Simulation summary

At the DFT (r2SCAN) level, monoclinic Ag8ZnGa2 (C2/m) shows a nearest neighbours (Ag–Ga) of 2.75 Å and a nearest neighbours (Ag–Zn) of 2.78 Å.

At the r²SCAN+rVV10 level, K2Mg2Se2S (C2/m) shows an electron mass (at 27° from the normal to the ab plane) of 0.32 m_e and an electron mass (across that direction) of 0.28 m_e.

At the DFT (r2SCAN) level, orthorhombic Ti3SnC (Cmcm) shows an interband ε2 (3 eV) of 14 and an interband ε2 (5 eV) of 12.

At the DFT (r2SCAN) level, CrPd6Sn (P4/mmm) shows a net magnetic moment of 0.0 μB per atom.

According to r²SCAN+rVV10, triclinic C4H3Br3N2 (P-1) has an energy above hull of 306 meV/atom, a cohesive energy of 4.26 eV/atom and a density of 2.88 g/cm³.

At the DFT (r2SCAN) level, monoclinic Hf2Ni2Zn3 (C2/m) shows a states at Fermi level with spin-orbit coupling of 0.52 per eV per atom and a cohesive energy with spin-orbit coupling of 4.05 eV/atom.

According to DFT (r2SCAN), tetragonal HgZn(SeCN)4 (I-4) has a distance to the next valence band of 0.05 eV.

According to DFT (r2SCAN), LaCoBN (P4/nmm) has an electrons per atom (filled shells, B 2p) of 2.2, a band centre from the Fermi level (filled shells, B 2p) of -3.86 eV, an electrons per atom (filled shells, N 2p) of 3.9 and a band centre from the Fermi level (filled shells, N 2p) of -3.55 eV.